First-principles data

[r²SCAN] Na1 Te1 [P6₃/mmc, hexagonal]: density = 3.86 g/cm³, energy above competing phases = 32 meV/atom, cohesive energy = 2.51 eV/atom, states at Fermi level = 0.44 per eV per atom
[r²SCAN] Ba3 Li7 Pd2 [P-3m1, trigonal], non-spin-polarized: density = 3.27 g/cm³, cohesive energy = 2.31 eV/atom, states at Fermi level = 0.397 per eV per atom
[r²SCAN] Ba2 Hf1 O6 Po1 [R-3, rhombohedral]: density = 7.99 g/cm³, energy above competing phases = 20 meV/atom, cohesive energy = 5.75 eV/atom
[r²SCAN+rVV10] LaPd [Cmcm]: density = 8.10 g/cm³, energy above competing phases = -61 meV/atom, cohesive energy = 5.16 eV/atom, states at Fermi level = 0.69 per eV per atom
[r²SCAN+rVV10] Rb2PdI2Br4 [I4/mmm]: density = 4.70 g/cm³, energy above competing phases = 7 meV/atom, cohesive energy = 2.72 eV/atom
[r²SCAN+rVV10] KPb₂Cl₅ (potassium lead chloride) [P2₁/c, monoclinic]: density = 4.87 g/cm³, energy above competing phases = -13 meV/atom, cohesive energy = 3.40 eV/atom [experiment: density 4.63 g/cm³ (monoclinic)]
[r²SCAN+rVV10] double perovskite Ba2YSbO6 [Fm-3m]: density = 6.50 g/cm³, cohesive energy = 5.90 eV/atom
[r²SCAN+rVV10] Na2ZnGeSe4 [I-4]: density = 4.04 g/cm³, energy above competing phases = 20 meV/atom, cohesive energy = 3.21 eV/atom
[r²SCAN] Al1 Ge1 Sc1 [I4/mmm, tetragonal]: density = 4.48 g/cm³, energy above competing phases = 6 meV/atom, cohesive energy = 4.47 eV/atom, states at Fermi level = 0.39 per eV per atom
[r²SCAN] ZrH₃ (zirconium trihydride) [Pm-3n, cubic]: density = 5.48 g/cm³, energy above competing phases = 73 meV/atom, states at Fermi level = 0.21 per eV per atom
[r²SCAN] InSe (indium monoselenide) [I-42d, tetragonal]: density = 5.20 g/cm³, cohesive energy = 2.98 eV/atom [experiment: InSe (phase not stated): density 5560 kg/m³]
[GGA-PBEsol] ThB2C [Pmma]: density = 9.14 g/cm³, states at Fermi level = 0.20 per eV per atom
[r²SCAN] NiB [Cmcm]: density = 7.31 g/cm³, energy above competing phases = 2 meV/atom, cohesive energy = 5.67 eV/atom, states at Fermi level = 0.26 per eV per atom [experiment: density 7.195 g/cm³ (X-ray)]
[r²SCAN] Ac2 Be1 O6 Sn1 [R-3, rhombohedral]: density = 9.13 g/cm³, energy above competing phases = 138 meV/atom, cohesive energy = 5.99 eV/atom
[r²SCAN+rVV10] K1 Te6 Zr2 [Immm, orthorhombic]: density = 5.84 g/cm³, energy above competing phases = -3 meV/atom, cohesive energy = 4.06 eV/atom, states at Fermi level = 0.14 per eV per atom
[HSE] LiYSn [P63mc]: density = 5.14 g/cm³